Computed values

WMoSe₃Te (P3m1) (-0.75% uniaxial deformation along [112̄0]) was studied in GLLB-SC (remark: doubtful), where its conduction-band effective mass equals 0.73 m₀.